DFT results

crystal	space group	case	functional	remark	result
rock-salt SnSe	Fm-3m	+0.75% (111) biaxial strain	rMS-RPBEl	-	strain energy 0.685 meV per atom; avg. in-plane stress (+ = tension) 0.587 GPa
TiSi2-type TiGe2	-	uniaxially strained by +1% along [100]	SevenNet-0 (machine-learned potential)	-	strain energy 0.371 meV per atom; uniaxial normal stress (compression negative) 0.712 GPa
K3Ag2AuAs2	C2/m	-2.4% biaxial strain in the (001) plane	PET-OMat-S (machine-learned potential)	-	strain energy 3.648 meV per atom; avg. in-plane stress (+ = tension) -0.889 GPa
Pt5Sn2	P4/mmm	+2% uniaxial strain along [110], other dimensions held	PET-OMat-S (machine-learned potential)	-	strain energy 5.573 meV per atom; uniaxial normal stress (compression negative) 4.710 GPa
NbAs	I41md	strained +2.25% in shear between [001] and [110]	PBEsol	-	strain energy 1.915 meV per atom; shear stress 1.824 GPa
SiO2	P212121	+1% (010) biaxial strain	BKS (force field)	-	strain energy 0.426 meV per atom; avg. in-plane stress (+ = tension) 0.475 GPa
Mg2Sn2PbTe5	I4mm	uniaxially strained by +2% along [110]	MACE-MPA-0 (machine-learned potential)	-	strain energy 2.916 meV per atom; uniaxial normal stress (compression negative) 1.454 GPa
CuAl8	I4/mmm	+2% biaxial strain in the (001) plane, other dimensions held	HSEsol	doubtful	strain energy 8.915 meV per atom